Simulation summary

According to DFT (r2SCAN), the 99Ru Mössbauer spectrum of SrY3Ru [P63/mmc] has a Ru Mössbauer isomer shift with respect to ruthenium metal of 0.19 mm/s, an electric quadrupole interaction parameter eQV_zz for ruthenium of -0.77 mm/s, an electric field gradient (EFG) V_zz at ruthenium nuclei of -9.97 ×10²¹ V/m² and an EFG asymmetry parameter η at the Ru site of 0.00.

At the DFT (r2SCAN) level, Mg2Rh12P7 [P-6] shows an unscreened Drude plasma energy of 2.12 eV, a minimum unscreened plasma energy over polarizations of 1.62 eV, a lowest bulk plasmon energy of 21.13 eV, a solar absorptance at zero transmittance of 47 %, a visible light transmission (VLT) through a 10 nm film of 22 % and a width of the photon-energy range with hyperbolic dispersion of 0.00 eV.

At the r2SCAN+U level, Fe9O32P8 [P-1, triclinic] shows an average electron effective mass of 42.00 m_0.

At the DFT (r2SCAN) level, BSe5Y6 [C2/m, monoclinic] shows an interband contribution to ε_2 at 0.5 eV of 11, an interband contribution to ε_2 at 0.75 eV of 5.1, an interband contribution to ε_2 at 1 eV of 5.9, an interband contribution to ε_2 at 1.25 eV of 3.9, an interband contribution to ε_2 at 1.5 eV of 3.0 and an interband contribution to ε_2 at 2 eV of 5.2.

At the DFT (r2SCAN) level, FO12Sc3Se4 [P63, hexagonal] shows an atomic volume of 13.7 Å³/atom.

At the r2SCAN shifted to the HSE06 gap level, K2O8Ru3 [C2/m, monoclinic] shows a calculated absorption threshold measured from the band-gap energy of 0.05 eV, a photon energy at which the direct absorption coefficient reaches 10 μm⁻¹ of 1.47 eV, an α at 589 nm (direct transitions only) of 23 per μm and an ideal PCE at 0.5 μm absorber thickness (direct transitions only) of 30.9 %.

At the DFT (r2SCAN) level, Ca3Ge2In3Pd [P-62m, hexagonal] shows a reflectance dip wavelength of 410 nm and a reflectance R(λ_dip) of 47 %.

According to hybrid DFT (HSE06), Rb3SrNp2O9 [P-3m1] has a calculated direct band gap of 2.42 eV.